Simulation summary

Within HSE06 on r2SCAN geometries, an O atom (bonded to 2 In, 1 Ga and 1 Zn; 3.73 Å from the defect) at interstitial H (charge +1; as a hydroxyl; nearest metals Ga at 2.3 Å, In at 2.6 Å, In at 2.7 Å, In at 2.9 Å and In at 2.9 Å) in amorphous oxide with a metal composition of In:Ga:Zn = 2:3:1 (remark: such values missed their lab check; a learned potential made the glass) is found to have a ¹⁷O C_Q of -1.38 MHz.